Calculated properties

Rh7In intermetallic (Fm-3m, no. 225); r2SCAN+rVV10; volume 14.2 Å³/atom
AgLi2LaP2 (silver lithium lanthanum phosphide) (P-3m1, no. 164), +3% uniaxial deformation along [0001]; HSE06; volume 18.4 Å³/atom
Au5In intermetallic (P-62m, no. 189); r2SCAN+SOC; volume 17.9 Å³/atom
NaK2TlBr4 (Cmmm); r²SCAN; volume 33.8 Å³/atom